Computed values

When the reaction O-[C2H6ClSi]* + MoCl5 → O-MoCl4* + [C2H6ClSi]Cl at a full inhibitor layer of dichlorodimethylsilane (bound by SiMe2Cl2 + H* → SiC2H6Cl* + HCl; 2.8 per nm²) on amorphous SiO2 with 4.1×10¹⁴ OH/cm² (1.45 nm² cell, gas at 10 Pa) is calculated with transition-state theory on r2SCAN+rVV10 (remark: not checked against measurements; an unconfirmed saddle; one patch of a glass that a learned potential made; the slab has a lower form; with estimated vibrations), the log10 A (s⁻¹), reaction from the adsorbed state, 400 °C is 10.8 and the log10 of the surface reaction rate constant relative to the adsorbed state, k in s⁻¹, T = 400 °C is -8.2.
When the reaction N-H* + HfCp(NMe2)3 → N-Hf(C5H5)(NMe2)2* + HNMe2 (HfCp(NMe2)3 = (cyclopentadienyl)tris(dimethylamido)hafnium) at a full inhibitor layer of pivalic acid (bound by tBuCOOH + NH2* → C5H9O2* + NH3; 3.4 per nm²) on amorphous Si3N4 with 4.3 NH2 and 4.3 NH per 100 Å² of surface (1.16 nm² cell, gas at 10 Pa) is calculated with transition-state theory on r2SCAN+rVV10 (remark: not checked against measurements; from a constrained structure, not a true saddle; its edge-sharing tetrahedra may be unusually reactive; one patch of a glass that a learned potential made; the slab has a lower form; with estimated vibrations), the log10 A (s⁻¹), reaction from the adsorbed state, 250 °C is 11.0 and the log10 of the surface reaction rate constant relative to the adsorbed state, k in s⁻¹, T = 250 °C is -86.7.